r2SCAN meta-GGA predicts that the S_Al substitutional defect at the (101) symmetric [010]-tilt grain boundary in θ-CuAl2 (one solute atom per 0.92 nm²) (remark: not checked against measurements; a lower structure of the clean boundary exists) has a Rice-Wang change in work of separation per solute atom, solute at its most stable site on either fracture surface (negative if embrittling) of -0.85 eV, a ΔW_sep (solute at its lowest-energy fracture-surface site) of -0.15 J/m^2 and a fracture-surface segregation energy, lowest over the sites of both surfaces, relative to substitutional solute in bulk CuAl2 (negative = attractive) of -1.31 eV. r2SCAN meta-GGA gives one impact of a neutral 25 eV H atom on a-SiO2 with 1.4 free OH/nm² (incident along the normal, aimed at a point 0.1 Å from the highest Si atom, on a line that passes 1.28 Å from O at the top and 1.96 Å from H 0.1 Å above the top, slab at 0 K, at the moment of the greatest force on the projectile) (remark: not checked against measurements; the pseudopotentials make the closest collision's repulsion too low; one trajectory, not a mean; a learned potential made the glass) a potential energy relative to the slab at rest and the projectile at infinity of 23.69 eV. LAK predicts that an O vacancy in a stack of monoclinic HfO2(010) between TiN(001) electrodes with 7.5 more O per nm² (9.2 Å from the electrode's outer plane at interface 2, in the monoclinic HfO2, at a site bonded to 3 Hf, 9.4×10¹³ per cm²) (remark: one site in one model; not checked against measurements) has a formation energy at the metal gate Fermi level, chemical potential from O2 molecules of 6.22 eV, an energy change for transferring the O from this site into the electrode in place of an inner N, which shifts towards or into the interface (negative when favourable) of 5.65 eV, a ΔE_scav for O from this site into a N vacancy already present in the electrode (< 0 favourable) of 1.04 eV and an energy to move O from this site to the nearer interface (negative if favorable) of 3.97 eV. ωB97M-V/SMD//B3LYP-D4 with no outer waters predicts that [PdCl4]²⁻ dissolved in water (square planar, singlet) has a Wiberg bond index (WBI) between Pd and Cl of 0.42. r2SCAN ΔSCF gives an O atom (of a hydroxyl; neighbours Zn at 2.11 Å (which has 4 O), In at 2.26 Å (6 O), In at 2.28 Å (5 O); H at 0.977 Å; 0.98 Å from the defect) at interstitial H (charge +1; as a hydroxyl; nearest metals In at 2.6 Å, In at 2.7 Å, Zn at 2.9 Å, In at 2.9 Å and In at 3.1 Å) in amorphous In-Ga-Zn oxide (In:Ga:Zn = 3:1:1) (remark: a learned potential made the glass; without the cell's charged background, about 0.2 eV higher per unit of positive charge) a core-electron binding energy shift ΔCEBE of O 1s from the O mean in the defect-free film of 1.76 eV. r2SCAN+rVV10 on rescaled rev-vdW-DF2 geometries gives In in place of one Ir atom 1.8 Å below the Ir(100) surface (remark: the same calculation in rev-vdW-DF2 missed its lab check on pure metals; the real surface reconstructs, unlike this one) a ΔE for host + InH3(g) → host with In in place of one Ir + 3/2 H2(g) + Ir(s) of -1.49 eV and an impurity segregation energy, E(this site) − E(same site type 3.8 Å deep) of 0.14 eV. RPBE on rescaled r2SCAN geometries gives the point defect Ar_i in Cu (Fm-3m) (most stable site, Ar takes a site of Cu and pushes that atom out, Ar next to 13 Cu, host Cu displaced off the lattice sites, Ar taken from Ar gas) (remark: not checked against measurements; the small cell strains the interstitial, raising its energy) a solution energy E_sol excluding zero-point energy of 8.47 eV and a dissolution energy with r2SCAN zero-point correction of 8.50 eV. PBEsol on HSE06 geometries predicts that the model's 3 O atoms bonded to one Hf and one Si in the amorphous HfO2 in a stack of HfO2/SiO2 on Si(001) (remark: atoms' shifts narrowly missed their lab check; one small model of the interface; includes this model's interface dipole) has a mean O 1s binding energy shift in the initial-state approximation with respect to the average line position within the amorphous SiO2 on top of the channel of -0.54 eV, a min. initial-state O 1s CLS w.r.t. the average BE within a-SiO2 on the upper channel face of -1.09 eV and an O 1s initial-state CLS, maximum (ref. mean line inside a-SiO2 on top channel face) of -0.11 eV. HSE06 on r2SCAN geometries predicts that an O atom (bonded to 1 In and 2 Ga; 2.96 Å from the defect) at interstitial H (charge -1; as a hydroxyl; nearest metals Zn at 2.4 Å, Zn at 2.5 Å, Zn at 2.6 Å, In at 2.8 Å and Zn at 3.1 Å) in In-Ga-Zn oxide (amorphous, 1:1:2 metal atomic ratio) (remark: such values missed their lab check; a learned potential made the glass; it may ionize in a larger cell; metals trap two of the electrons, and in HSE06 such forms are almost never as stable as charge +1) has a ¹⁷O QCC (C_Q) of 5.54 MHz. TASK gives interstitial hydrogen near the interfaces of a ZrO2/SiO2 bilayer dielectric on Si(001) (6.5 Å into the Si from interface 1, the upper (001) face of Si against SiO2, bonded to 2 Si at charge +1, bonded to 1 Si at charge -1) (remark: one site in one model; its depth differs with its charge; the same calculation in HSE06 missed its lab check) a thermodynamic transition level ε(+1/-1) relative to the Si valence band maximum of 0.66 eV. DFT (PBEsol) predicts that tetragonal (P42/nmc) ZrO2 with Si on 6.25% of the cation sites (clamped to the polar phase's (001) plane at +1% biaxial strain, in its own lowest orientation, one quasi-random Zr30Si2O64 cell) (remark: not checked against measurements; the tetragonal cell is distorted, and is tetragonal only on average) has a short lattice constant of the pseudocubic cell of 5.025 Å, an intermediate pseudocubic lattice parameter of 5.089 Å and a max(apc, bpc, cpc) of 5.343 Å. PBEsol + Boltzmann transport with a constant relaxation time predicts that Rb2LaNb2O7 (Cmcm) (r2SCAN structure, axes c < b < a) (remark: the same calculation in r2SCAN missed its lab check on Hall coefficients for a constant mean free path; the mean Hall coefficient's sign depends on the scattering that is assumed; may not be converged; so anisotropic that a polycrystal's value can lie far from the mean; numerically unsure, as it hardly conducts in one direction) has an initial slope dρ_H/dB of the ordinary Hall resistivity for B ∥ a at 295 K (negative if electron-like) of -11.3 ×10⁻¹⁰ m³/C, an ordinary RH at 295 K (H ∥ b, low-field limit, negative if electron-like) of 17.9 ×10⁻¹⁰ m³/C, an initial slope dρ_H/dB of the ordinary Hall resistivity at 295 K for B ∥ c (negative if electron-like) of 12.5 ×10⁻¹⁰ m³/C and a 295 K ordinary Hall coeff. (low field, avg. over directions, − for electrons, + for holes) of 6.38 ×10⁻¹⁰ m³/C. r2SCAN+rVV10 gives the reaction O-H* + BuCHCH2 → O-(BuCHCH2·H)* (BuCHCH2 = 1-hexene) on amorphous HfO2 surface bearing 6.7 OH groups per nm² (1.19 nm² cell) (remark: this method missed its lab check on barriers; one patch of a glass that a learned potential made) a barrier height measured from the adsorbed state of 1.68 eV and a ΔE‡ relative to the separated reactants of 0.80 eV. r2SCAN with spin–orbit coupling + Boltzmann transport with a constant mean free path predicts that TaReSi (P-62m) (r2SCAN structure) (remark: the same calculation in r2SCAN missed its lab check; the mean Hall coefficient's sign depends on the scattering that is assumed; may not be converged) has an initial slope dρ_H/dB of the ordinary Hall resistivity for B ∥ a at 295 K (negative if electron-like) of -0.864 ×10⁻¹⁰ m³/C, an initial slope dρ_H/dB of the ordinary Hall resistivity at 295 K for B ∥ c (negative if electron-like) of -0.248 ×10⁻¹⁰ m³/C and a 295 K ordinary Hall coeff. (low field, avg. over directions, − for electrons, + for holes) of -0.659 ×10⁻¹⁰ m³/C. RPBE//rev-vdW-DF2 gives an adlayer of iPr-amd on Co/Si-terminated CoSi2(110) (1.62 nm² cell, iPr-amd: N,N'-diisopropylacetamidinate) (remark: not checked against measurements) an average formation energy per adsorbate at a coverage of 0.6 nm⁻², relative to gas-phase CH4, NH3 and H2 of 8.41 eV, an average formation energy per adsorbate at a coverage of 1.2 nm⁻², relative to gas-phase CH4, NH3 and H2 of 8.55 eV and an average formation energy per adsorbate at a coverage of 1.9 nm⁻², relative to gas-phase CH4, NH3 and H2 of 9.54 eV. HSE06 + transition-state theory with r2SCAN prefactors gives hydrogen interstitial defect in a-In-Ga-O, In/Ga = 1/5 (remark: a learned potential made the glass; the activation energy is too high, to judge by measurements) a σEa of the defect diffusion coefficient over samples, charge +1, 100 to 400 °C of 0.15 eV.